Simulation summary

r2SCAN+rVV10 run on amorphous Si₃N₄ film surface with NH₂ and NH site densities of 4.3 and 4.3 nm⁻², respectively, reaction [C6H3N3]H* + RuO4 → [C6H3N3]ORuO2(OH)* at a full inhibitor layer of benzotriazole (bound by benzotriazole + NH2* → C6H4N3* + NH3; 3.4 per nm²), 1.16 nm² surface unit cell (remark: one patch of a glass that a learned potential made; the slab has a lower form) finished: Bader charge of the reacting C atom at the transition state = 0.11 e, Bader charge of the reacting H atom at the transition state = 0.23 e
r2SCAN+rVV10 run on clean Ru(0001), reaction Hf(MeCp)2Me(OMe) → C14H19HfO* + H* (by C-H scission; Hf(MeCp)2Me(OMe) = methoxo(methyl)bis(methylcyclopentadienyl)hafnium) at a full inhibitor layer of aniline (bound by aniline → C6H6N* + ½ H2; 1.9 per nm²), less one molecule per cell,, 1.57 nm² surface unit cell (remark: an unconfirmed saddle; other bonds change too) finished: Bader charge of the reacting C atom at the transition state = -0.44 e, Bader charge of the reacting H atom at the transition state = -0.03 e